Task: estimate the a collision-limit estimate on PBE0-D3(BJ) result for the gas-phase reaction Al(SH)3 → Al(SH)2 + SH (remark: not checked against measurements).
Answer: common logarithm of an upper bound on the high-pressure-limit rate constant in s⁻¹ at 200 °C -23.7, common logarithm of an upper bound on the high-pressure-limit rate constant in s⁻¹ at 300 °C -16.5 and common logarithm of an upper bound on the high-pressure-limit rate constant in s⁻¹ at 400 °C -11.4